Simulation summary

| compound | space group | case | theory | remark | result |
|---|---|---|---|---|---|
| NbWSe₄ (niobium tungsten selenide) | Cm, monoclinic | - | GFN1-xTB (tight binding) | - | volume 18 Å³/atom |
| Al₂SSe₂ (100) | Imm2, orthorhombic | 11.4 Å film | PET-OMAD-S+D3(BJ) (machine-learned potential) | - | surface energy 0.7 J/m2 |
| MoCu3Se4 | P-43m | neutral Se vacancy, 32-atom cell | r2SCAN | - | mean outward shift of the defect site's first shell of neighbours -0.222 Å; largest shift of a host atom 0.285 Å |
| Ga₅NPAs₃ | Cm, monoclinic | - | r2SCAN | - | energy of formation -0.4 eV/atom |
| In3Al2N3As2 | Cm | - | HSE06 | - | density of states within about 0.4 eV of the Fermi level 0.034 states/eV per atom |
| RbBaHgBi intermetallic | F-43m, cubic | neutral Ba on the Rb site, 32-atom cell, from the pure elements | AM05 | doubtful | defect formation energy -0.8 eV |
| YScSb₂ (yttrium scandium antimonide) | Pmmn, orthorhombic | (100) surface, 8.4 Å film | PBEsol | - | surface energy 1.2 J/m2 |
| Ti₃C₂N | C2/m, monoclinic | Hf atom occupying a Ti lattice site (site 2 of 2), 1 in 15 | HISS+SOC | - | density of states within about 0.4 eV of the Fermi level 0.183 states/eV per atom |
| InAl₂B (indium aluminum boride) | C2/m, monoclinic | - | PBEsol | - | density 4.341 g/cm³; mean distance to the nearest neighbour 2.324 Å; mean distance from B to its 6 nearest neighbours 2.188 Å |
| Mg₂Zn₃O₅ (magnesium zinc oxide) | Imm2, orthorhombic | - | SevenNet-0 (machine-learned potential) | - | volume 12 Å³/atom |
| tolovkite (IrSbS) | P213 | (001) surface, 9.0 Å film | HSE06 | - | mean distance to the nearest neighbour 2.390 Å; distance between the film's outermost nuclei 7.609 Å; shortest distance between two atoms 2.245 Å |
| Ir₄AgCu intermetallic | Amm2, orthorhombic | - | HSE06 | - | volume 14 Å³/atom |
| Rb2CuAgHfTe4 | C222 | - | PET-OMat-S (machine-learned potential) | - | volume 35 Å³/atom |
| Sc₆Cu₅Zn intermetallic | Cmmm, orthorhombic | (010) surface, 13.7 Å film | r2SCAN | - | work function 3.6 eV |
| Co₄PdNi intermetallic | P-6m2, hexagonal | (11-20) surface, 6.3 Å film | PBEsol | - | surface energy 2.5 J/m2 |
| MgCo₆Zn₆ intermetallic | C2/m, monoclinic | Rh atom occupying a Co lattice site (site 1 of 2), 1 in 12 | r2SCAN | - | density of states within about 0.4 eV of the Fermi level 0.449 states/eV per atom; spin polarisation near the Fermi level -29.44 %; net spin moment of the cell 16.57 μB; largest spin moment on one atom 1.619 μB |